Simulation summary

Task: estimate the r²SCAN result for the Pd-Zn-In compound Pd2Zn3In in P6/mmm, #191.
Answer: free-carrier plasma energy without interband screening 6.89 eV, smallest principal Drude plasma energy ħω_p 6.25 eV, energy of the lowest plasmon mode 11.42 eV, quasi-static Q_LSPR (−ε1/ε2) at 633 nm 0.31, opaque-surface solar absorptance α_sol 31 % and fraction of daylight transmitted by a 10-nm-thick film 32 %

Q: What does r²SCAN give for the Ca-Pt-Ag compound Ca3Pt2Ag in P4/mmm, #123?
A: The free-carrier plasma energy without interband screening is 5.16 eV, the smallest principal Drude plasma energy ħω_p is 4.98 eV, the energy of the lowest plasmon mode is 10.37 eV, the quasi-static Q_LSPR (−ε1/ε2) at 633 nm is 1.3, the opaque-surface solar absorptance α_sol is 33 % and the fraction of daylight transmitted by a 10-nm-thick film is 39 %.

Task: estimate the r²SCAN result for BaPdAg2 in Cmcm.
Answer: free-carrier plasma energy without interband screening 3.48 eV, smallest principal Drude plasma energy ħω_p 2.85 eV, quasi-static Q_LSPR (−ε1/ε2) at 633 nm 0.32, opaque-surface solar absorptance α_sol 47 %, fraction of daylight transmitted by a 10-nm-thick film 45 % and width of the hyperbolic region 0.00 eV

Q: What does r²SCAN give for the palladium tin selenide Pd8Sn2Se in C2/m, #12?
A: The free-carrier plasma energy without interband screening is 4.13 eV, the smallest principal Drude plasma energy ħω_p is 2.58 eV, the quasi-static Q_LSPR (−ε1/ε2) at 633 nm is 0.30, the opaque-surface solar absorptance α_sol is 40 %, the fraction of daylight transmitted by a 10-nm-thick film is 28 % and the width of the hyperbolic region is 0.00 eV.

Task: estimate the r²SCAN result for the manganese nickel germanide MnNi9Ge2 in P4/mmm, #123.
Answer: free-carrier plasma energy without interband screening 3.15 eV, smallest principal Drude plasma energy ħω_p 3.05 eV, energy of the lowest plasmon mode 17.29 eV, quasi-static Q_LSPR (−ε1/ε2) at 633 nm 0.39, opaque-surface solar absorptance α_sol 35 % and fraction of daylight transmitted by a 10-nm-thick film 19 %

Q: What does r²SCAN give for the hafnium zirconium indium carbide Hf2ZrInC in P4/mmm, #123?
A: The free-carrier plasma energy without interband screening is 3.38 eV, the smallest principal Drude plasma energy ħω_p is 3.24 eV, the energy of the lowest plasmon mode is 9.24 eV, the opaque-surface solar absorptance α_sol is 52 %, the fraction of daylight transmitted by a 10-nm-thick film is 24 % and the width of the hyperbolic region is 0.00 eV.

Q: What does r²SCAN give for the Hf-In-Ga compound Hf2In4Ga in P4/mbm, #127?
A: The free-carrier plasma energy without interband screening is 3.40 eV, the smallest principal Drude plasma energy ħω_p is 2.26 eV, the energy of the lowest plasmon mode is 13.60 eV, the opaque-surface solar absorptance α_sol is 41 %, the fraction of daylight transmitted by a 10-nm-thick film is 20 % and the width of the hyperbolic region is 0.00 eV.

Q: What does r²SCAN give for LaPdPtGa in P-3m1?
A: The free-carrier plasma energy without interband screening is 4.74 eV, the smallest principal Drude plasma energy ħω_p is 3.66 eV, the energy of the lowest plasmon mode is 12.28 eV, the quasi-static Q_LSPR (−ε1/ε2) at 633 nm is 0.16, the opaque-surface solar absorptance α_sol is 40 % and the fraction of daylight transmitted by a 10-nm-thick film is 41 %.